{"formula": "SnTlSeCl", "sg": "Pmmn", "xc": "HSE06", "calculated minimum vertical gap between the valence and conduction bands [eV]": 1.31}
{"formula": "K2BH4Cl", "sg": "P-4m2", "xc": "r²SCAN+rVV10", "mass density [g/cm3]": 1.63, "E_compound − E_competing phases [meV/atom]": 7, "cohesive energy per atom [eV/atom]": 3.26}
{"formula": "double perovskite ReSr2LiO6", "sg": "I4/m", "xc": "r²SCAN with independent particles and HSE06's gap, at long wavelengths", "independent-particle birefringence Δn in the long-wavelength limit": 0.003, "static refractive index in the independent-particle approximation": 2.22}
{"formula": "InScAu2S4", "sg": "P2/m", "case": "temperature: 300", "xc": "Boltzmann equation in r²SCAN", "average lattice thermal conductivity at 300 K from the Boltzmann transport equation with r2SCAN [W m⁻¹ K⁻¹]": 6.40, "r2SCAN Boltzmann-equation mean phonon linewidth relative to frequency at 300 K [%]": 2.2, "Wigner coherence term as a fraction of the total lattice thermal conductivity at 300 K (r2SCAN, Boltzmann transport) [%]": 3}